Calculated properties

RPBE run on Ti diffusing along a symmetric Σ5 (210)[001] tilt boundary in BCC tungsten (remark: the same calculation in r2SCAN missed its lab check) finished: solute segregation energy from the preferred site in bulk tungsten (negative for binding) = -0.06 eV